Computed values

adsorbate-free β-Mo$_2$N(001), etch step XeF2(g) → F (on 1 Mo) + XeF (near the surface, with no covalent bond to it) (XeF2 breaking its Xe-F bond), 1.44 nm² cell by rev-vdW-DF2//r²SCAN+rVV10 (remark: not checked against measurements; its electronic state is in doubt; r2SCAN+rVV10's magnetism here may be an artefact; the surface is metastable, as it has a lower form) -> energy of the product relative to the separated reactants -3.62 eV
otherwise clean AlAs(001)-c(4×4)β, reaction C2H5* → H* + C2H4(g) (β-hydride elimination; the group's β H atom goes to the As atom that bore the alkyl) at the two atoms of one dimer (As-C2H5 and bare As), the dimer is the middle one of its block, 1.28 nm² cell by r²SCAN+rVV10 (remark: not checked against measurements; other bonds change too; the surface rearranged as it relaxed) -> E$_{rxn}$ to fully separated products 1.43 eV, pre-desorption reaction energy (to adsorbed products) 1.19 eV, energy cost of desorbing the gaseous product from the surface 0.24 eV
Si0.5Ge0.5(100)-(2×1), with one Cl on each dimer atom, etch step (*Ge)GeCl3 → *GeCl + GeCl2(g) (GeCl2 leaving; once the site has reacted with 2 HCl), at the Ge that starts bonded to Cl at 2.15, Cl at 2.15, Cl at 2.16 and Ge at 2.49 Å, whose 2.15 Å bond breaks, whose 2.49 Å bond breaks, 1.22 nm² cell by RPBE//r²SCAN+rVV10 (remark: r2SCAN+rVV10 missed its lab check on desorption; includes the strain of a crowded layer; may include the relief of strain in an etched pit; one random arrangement of the alloy) -> energy change on reaction to the separated products -1.03 eV, energy required to desorb the volatile reaction product -0.32 eV
H$_2$* → 2 H* on NH-precovered Rh(111) (7.9 NH/nm²), 1.01 nm² cell by optB88-vdW//rev-vdW-DF2 (remark: not checked against measurements) -> ΔE$_{rxn}$ (species adsorbed separately) 0.14 eV
amorphous Zr2Al2O7, reaction Zr-O + NH3 → Zr-NH2 + H-O of one molecule with one Zr-O bond, at one 2.17 Å bond picked for a low transition state, with the attacked Zr bonded to 7 O, and the leaving O to 1 Al and 2 Zr at angles of 99° and 138° to the bond by PBE0-D3(BJ) on r²SCAN+rVV10 geometries (remark: the same calculation in r2SCAN+rVV10 missed its lab check on reaction energies; a learned potential made the glass; other bonds change too; the search is unsure in glasses with a metal; the attacked bond doesn't fully break) -> Δ$_r$E relative to the infinitely separated molecule and glass, negative if exoergic 0.52 eV
the reaction CH3OH* + Cl* → CH3O* + HCl* on Mo(110) precovered with 8.9 Cl per nm², 1.12 nm² cell by RPBE//rev-vdW-DF2 (remark: not checked against measurements; the layer rearranges into a higher form than its reference, and a lower one may exist) -> ΔE$_{rxn}$ (species adsorbed separately) 0.09 eV
fluorinated m-HfO$_2$(-111) with 18.3 F/nm², ligand transfer F* + AlCl(CH3)2 → Cl* + AlF(CH3)2, which hands Cl to a top Hf atom (originally bonded to 5 F and 3 O; already with 1 Cl in place of as many F), 1.31 nm² cell by rev-vdW-DF2//r²SCAN+rVV10 (remark: not checked against measurements; the ligand ends on another atom; the starting surface has a lower form; the surface is metastable, as it has a lower form) -> ΔE from the most strongly bound state found to the isolated products 1.64 eV
reaction W(C6H6)* + O* → W(cyclo[CCHCHCHCHCH])* + OH* on W(110) by optB88-vdW//rev-vdW-DF2 (remark: this method puts whole depositions too far uphill; an adsorbate's ring lies on the surface, and has nearly left its metal) -> ΔE$_{rxn}$ (species adsorbed separately) 0.74 eV